Simulation summary

aqueous cleavage of the Hf-O bond of Hf(OH)3-OY(OH)2(H2O) (a cluster model of doped or mixed HfO2) by HCl, via initial addition of the incoming ligand to the metal, 1 M etchant as a preformed complex, 3 added explicit waters; ωB97M-V/SMD//B3LYP-D4 (remark: this method missed its lab check; includes the metal's uptake of water; the metal may hold too few waters; forms with a further bridge, which can be much lower, were left out); free energy of the pre-reaction complex with respect to the isolated reactants at 25 °C -155.0 kJ/mol; activation free energy from the separated reactants to the first transition state (Hf–Cl bond formation) at 25 °C -141.6 kJ/mol; relative Gibbs energy ΔG of the intermediate (bond uncleaved, incoming non-water group bound to the metal, 25 °C, separated reactants as zero) -167.5 kJ/mol; G(TS2) − G(separated reactants) for the Hf–O bond-breaking step at 25 °C -87.8 kJ/mol; Gibbs free energy change from the separated reactants to the product complex at 25 °C -99.6 kJ/mol
hydrogenated amorphous silicon carbonitride (a-SiCN:H, 21 at.% H, Si46N32C26H28 cell), one He atom, deepest energy well in a single cell, centered 2.37 Å from the closest atom of the undisturbed matrix, with a closest contact of 2.39 Å between He and H; r2SCAN+rVV10 (remark: not checked against measurements; the glass is a bond-switching model); E(host + dissolved gas) − E(host) − E(free gas) -0.01 eV; zero-point energy correction to the solution energy 0.02 eV
Br-transfer step from adsorbed MoBr2 to the Mo(321) surface, MoBr2* → MoBr* + Br*; r2SCAN+rVV10//rev-vdW-DF2 (remark: the same calculation in rev-vdW-DF2 missed its lab check); forward barrier E_a,fwd, referenced to the adsorbed reactant 0.04 eV
HfF3(H2O)5⁺ (aq), singlet complex with a dodecahedral structure; B3LYP-D4/C-PCM with 12 explicit outer waters; average first-shell Hf–F distance 2.030 angstrom; mean Hf–O(H2O) bond length 2.306 angstrom; number of hydrogen bonds donated to outer-sphere water molecules 8; no. of H-bonds accepted from outer H₂O 4
CH2NH* → CH2* + NH* on W(110); rev-vdW-DF2; carbon-nitrogen distance in the activated complex (bond being broken) 1.99 angstrom; magnitude of the imaginary frequency at the transition state in the rigid-slab approximation 520 cm-1; net Bader charge of the adsorbate at the transition state -1.21 e; ZPVE correction to the forward barrier height -0.09 eV
binding of Cl⁻ to [InCl5(H2O)]²⁻ in water to give [InCl6]³⁻ and H2O; ωB97M-V/C-PCM//B3LYP-D4 with no outer waters (remark: the same calculation in ωB97M-V/SMD missed its lab check); log K for binding at 25 °C -0.2
CF2 on the TiN(111) surface with a full monolayer of O substituting for the next N layer, 1.08 intact molecules per nm²; r2SCAN+rVV10 (remark: an idealized termination); distortion energy of the surface on adsorption 0.72 eV; adsorbate distortion energy 0.08 eV; interaction term of the adsorption energy, with adsorbate and surface in their deformed geometries -1.63 eV; dispersion component of the adsorption energy from the nonlocal correlation functional -0.22 eV; ΔZPE of adsorption 0.12 eV; highest-frequency harmonic mode of the adsorbate 1165 cm-1
calcium- and titanium-codoped wurtzite AlN, with 16.7% and 16.7% of cation sites occupied, respectively, (0001) film, -3% epitaxial strain, one Al32Ca8Ti8N48 SQS supercell, single-domain state; r²SCAN (remark: the same calculation in r2SCAN+rVV10 missed its lab check); d33,f along the film normal 2.86 pm/V
amorphous 2:1:1 indium-gallium-zinc oxide, O atom (bonded to 1 In and 3 Zn at 1.88 to 2.30 Å), quenched, defect-free, sample ID 6; HSE06 on r2SCAN geometries (remark: such values missed their lab check; a learned potential made the glass); ¹⁷O quadrupolar coupling constant C_Q -1.69 MHz
clean Cu(111) surface, surface Cu atom (bonded to 9 Cu, and to Ru of the adsorbate; level with the adsorbate-free surface's top heavy atom) beside the adsorbed product of the step RuO4 → RuO3* + O*, surface concentration Γ = 1.14 nm⁻²; r2SCAN on r2SCAN+rVV10 geometries (remark: the product may have lower forms); Q_Bader of Cu (ground state) -0.02 e; Bader atomic charge q(Cu) in the core-hole final state, hole charge counted 0.48 e
otherwise uncovered Si(001)-2×1 surface, one P atom buried just below the reacting site, reaction GeH3* → GeH2* + H* (decomposition of an adsorbed fragment; the group's H moves to a surface Si atom that is three or more bonds from its site, and its Ge atom bonds to a surface Si atom that is two bonds from its site) at the two atoms of one dimer (Si-GeH3 and Si-H), in-plane supercell area 2.36 nm²; r2SCAN+rVV10 (remark: this method missed its lab check on barriers; a bare dimer is flat rather than buckled in some state; its electronic state is in doubt); ΔE‡ 0.63 eV; reverse reaction barrier 1.74 eV
aqueous Si-O scission with HF as the etching species (Si(OH)2F-OSiH3 cluster for SiO2), no further explicit waters, etchant at 1 mol/L, associative path; PBE0-D3(BJ)/SMD//B3LYP-D4 (remark: this method missed its lab check; in ωB97M-V/SMD it lies below a neighboring minimum, so is no barrier from that side; the vibrations don't confirm a saddle); Gibbs free energy of TS3 (Si-O bond cleavage) relative to the separated reactants at 25 °C 27.0 kJ/mol
amorphous SiO2 with 4.1 OH per nm², reaction O-H* + MoCl5 → O-MoCl4* + HCl at a full inhibitor layer of (tert-butyl)(dimethylamino)dimethylsilane (bound by SiMe2(tBu)(NMe2) + H* → SiC6H15* + C2H7N; 2.1 per nm²), less one molecule per cell,, 1.45 nm² cell; r2SCAN+rVV10 (remark: one patch of a glass that a learned potential made; the slab has a lower form); length of the reacting H–Cl bond in the transition-state structure 1.48 angstrom; length of the reacting Mo–O bond in the transition-state structure 2.01 angstrom; length of the reacting O–H bond in the transition-state structure 1.32 angstrom; length of the reacting Mo–Cl bond in the transition-state structure 2.61 angstrom
tetragonal P42/nmc ZrO2 with Lu substituting 6.25% of the cation sites and charge-compensating vacancies on 1.56% of the O sites, in-plane cell vectors of the polar phase's (111) plane scaled by -2% biaxial strain, own orientation of lowest energy, one special quasi-random Zr30Lu2O63 cell; PBEsol (remark: not checked against measurements); smallest pseudocubic lattice constant 5.062 angstrom; intermediate pseudo-cubic cell parameter 5.070 angstrom; largest pseudocubic lattice parameter 5.171 angstrom
scission of CH3CH2CH2* into CH3CHCH2* and H* on the (011) face of PtSi terminated by Si (axes b < a < c); harmonic transition-state theory on rev-vdW-DF2 (remark: this method missed its lab check on barriers); decadic logarithm of the forward rate coefficient in s⁻¹ at 200 °C 0.8; decadic logarithm of the forward rate coefficient in s⁻¹ at 300 °C 2.9; decadic logarithm of the forward rate coefficient in s⁻¹ at 400 °C 4.4; 300 °C reverse rate constant per site at unit coverages, log10(k/s⁻¹) 1.7
pre-reaction complex of the gas-phase ligand exchange NbF5 + AlH(CH3)2 → NbHF4 + Al(CH3)2F, singlet state; ωB97X-D3(BJ); Al–F separation for the bond created by the reaction 1.79 angstrom; bond order (Mayer) of the Al–F bond formed on going from reactants to products 0.60
gas-phase dissociative ionization e⁻ + TiCl(OEt) → Ti(OEt)⁺ + Cl + 2 e⁻; ωB97M-V//ωB97X-D3(BJ) (remark: not checked against measurements); thermochemical reaction threshold ΔE(0 K) 11.26 eV
rutile TiO2 with 2 Ti replaced by Gd and 1 oxygen vacancy in a supercell of 8 formula units, minimum-energy configuration among those examined, no residual stress, sp. gr. C2, rutile parent-cell axes (a ≤ b); LDA (remark: the same calculation in PBEsol on the r2SCAN+rVV10 structure missed its lab check); optical dielectric constant along the a axis 5.42; ε_∞ along b 5.42; clamped-ion dielectric constant in the c direction 6.00
the reaction Al(CH3CH(CH3)O)I2* → AlI2* + CH3CH(CH3)O* on Al-terminated γ-TiAl(110); harmonic transition-state theory on RPBE//rev-vdW-DF2; decadic logarithm of the forward rate coefficient in s⁻¹ at 200 °C 4.9; decadic logarithm of the forward rate coefficient in s⁻¹ at 300 °C 6.4; decadic logarithm of the forward rate coefficient in s⁻¹ at 400 °C 7.4; 300 °C reverse rate constant per site at unit coverages, log10(k/s⁻¹) 7.7; reactive sticking coefficient at 300 °C (log10) -0.2
Cu grown pseudomorphically on Au(111); r2SCAN+rVV10 (remark: this method missed its lab check on wetting); wetting energy per atom for monolayer 1 (relative to unstrained bulk metal, negative if wetting is favorable) 0.49 eV; ΔE per atom for adding monolayer 2 from unstrained bulk metal 0.17 eV; ΔE per atom for adding monolayer 3 from unstrained bulk metal 0.25 eV; change in surface energy on adding the first monolayer, relative to the bulk metal 1.08 J m⁻²; E_b per atom at 1 ML vs. free atoms (positive = bound) 3.65 eV; energy of the substrate-capped first monolayer relative to the uncapped overlayer, per film atom -0.53 eV
an O vacancy with added F near the interface of amorphous HfO2 on amorphous InGa3Zn2O8, 6.3 Å into the amorphous InGa3Zn2O8 from interface 1; r²SCAN (remark: one site in one model; a nearby site is lower; a lower state of another sort isn't counted; a lower structure may be missing; includes a wider rearrangement of the stack; not checked against measurements); F dissociation energy to interstitial F 5.4 Å into a-InGa3Zn2O8, E_F at the VBM of a-InGa3Zn2O8 1.62 eV; E_b (positive if bound) vs. interstitial F 5.4 Å into amorphous InGa3Zn2O8, E_F at mid-gap of amorphous InGa3Zn2O8 3.06 eV
dimerized Si(100)-(2×1) surface saturated with one H atom per dimer atom, reaction MoCl5 → MoCl5* (in which the surface's Si-Si bond parts), in-plane cell area 1.18 nm²; optB88-vdW//r2SCAN+rVV10 (remark: r2SCAN+rVV10 missed its lab check on barriers; a spin crossing wasn't calculated; a structure isn't fully relaxed; other bonds change too); E_TS − E_IS, with the adsorbed state as initial state (IS) 1.02 eV; TS energy relative to separated reactants 0.13 eV
gaseous Ir(OH)2⁻, anion of: dihydroxoiridium; ωB97M-V//ωB97X-D3(BJ); GS spin multiplicity 3
gas-phase reaction BH2(NEtMe) → BH2 + NEtMe; a collision-limit estimate on ωB97M-V//PBE0-D3(BJ) (remark: not checked against measurements); log10 of the upper-bound first-order rate constant (s⁻¹) in the high-pressure limit at 200 °C -42.0; log10 of the upper-bound first-order rate constant (s⁻¹) in the high-pressure limit at 300 °C -31.3; log10 of the upper-bound first-order rate constant (s⁻¹) in the high-pressure limit at 400 °C -23.8
freestanding HfO2 membrane with (100) faces and 6 cation layers, derived from the polar oIII polymorph (Pca2_1), polar axis c, 1×2 cell, bare, doped with 1 Ti for Hf per 51 Å² cell, dopants in the second cation layer; LDA on r2SCAN+rVV10 geometries (remark: the same calculation in r2SCAN+rVV10 missed its lab check; the doped film is only metastable with the dopants in the middle); E_segr relative to Ti in the middle of the slab (negative means segregation is preferred) -0.138 eV per Ti
W6 cluster on defective freestanding 1L-MoS2, with 1 of every 16 top-face S atoms missing, minimum-energy piled-up or vertical arrangement; r2SCAN+rVV10 (remark: the program warned about an electronic state); shortest W-W bond length in the cluster 2.35 angstrom; d_min to surface S 2.29 angstrom; net atomic charge summed over the cluster, Bader method 2.08 e; sum of the Hirshfeld spin moments of the cluster atoms 0.2 μ_B; adhesion energy from a single-point free-cluster reference at the supported geometry (positive if bound) 9.79 eV
H-terminated Si(001)-(2×1) apart from the reaction site, with one As atom in the nearest equivalent top-layer site not bonded to the reaction site, reaction Si2H6(g) → SiH3* + SiH3* (dissociative adsorption) at the two atoms of one dimer (bare Si and bare Si), As without H, 2.36 nm² supercell; transition-state theory on r2SCAN+rVV10 (remark: this method missed its lab check on barriers); log₁₀ of the first-order rate constant for reaction from the adsorbed state, in s⁻¹, at 800 °C 10.5; log₁₀ of the first-order rate constant for reaction from the adsorbed state, in s⁻¹, at 1000 °C 10.9
a-HfO2 (6.7 OH/nm²), reaction O-H* + Zr(NMe2)4 → O-Zr(NMe2)3* + HNMe2 (Zr(NMe2)4 = tetrakis(dimethylamido)zirconium), in-plane cell area 1.19 nm²; r2SCAN+rVV10 (remark: not checked against measurements; one patch of a glass that a learned potential made); reaction energy to the adsorbed products, relative to the separated reactants -2.14 eV; reaction energy to the fully separated products, referenced to the separated reactants -1.01 eV; overall reaction energy, separated reactants to separated products (annealed surface) -2.07 eV; by-product desorption energy 1.13 eV
wurtzite Al0.67Sc0.33N with Ga on 16.7% of the cation sites, (0001) film at -3% biaxial strain, one quasi-random Al24Sc16Ga8N48 cell; PBEsol (remark: the same calculation in r2SCAN+rVV10 missed its lab check); thickness coupling coefficient kt² 5.7 %
amorphous 5:1:6 indium-gallium-zinc oxide, O atom (neighbours Zn at 2.06 Å (which has 4 O), In at 2.09 Å (4 O), In at 2.12 Å (5 O); 2.04 Å from the defect) at an O vacancy (charge +2; the missing O was bonded to 4 In; nearest metals In at 1.8 Å, In at 2.2 Å, In at 2.2 Å, In at 2.8 Å and In at 3.6 Å), broadening of 1 eV, energy axis shifted so the ZnO peak matches experiment; LAK with a full core hole on r2SCAN geometries (remark: not checked against measurements; a learned potential made the glass; includes a lasting rearrangement of the glass); O K-edge absorption intensity at the top of peak 1 of 3 (as a cross section) 0.93 Mb; maximum cross-section σ_max of O K-edge absorption peak 2 of 3 0.53 Mb; O K-edge XAS peak height (absolute cross section, 3rd of 3 peaks) 0.54 Mb
gas-phase reaction BMe2(NHEt) → BHMe2 + HN=CHMe; transition-state theory on CCSD(T)//PBE0-D3(BJ) (remark: not checked against measurements); common logarithm of the unimolecular rate coefficient in the high-pressure limit (s⁻¹), 200 °C -13.3; common logarithm of the unimolecular rate coefficient in the high-pressure limit (s⁻¹), 300 °C -8.7; common logarithm of the unimolecular rate coefficient in the high-pressure limit (s⁻¹), 400 °C -5.4
amorphous 1:3:2 indium-gallium-zinc oxide, Zn atom (bonded to 4 O at 1.89 to 2.01 Å), quenched, defect-free, sample ID 5; HSE06 on r2SCAN geometries (remark: such values missed their lab check; a learned potential made the glass); zinc-67 quadrupolar coupling C_Q 18.9 MHz